{"compound": "ring cleavage of surface-bound cyclo[C(C)CCCCHCH] to give the open-chain species CC(C)CHCHCC* on Ru(10-15)", "method": "r2SCAN+rVV10//rev-vdW-DF2", "remark": "not checked against measurements", "energy of reaction with all species adsorbed separately [eV]": -0.96}